Calculated properties

Task: estimate the r2SCAN+rVV10 result for cubic LiPtIn2 (Fm-3m).
Answer: net spin moment 0.00 Bohr magnetons per atom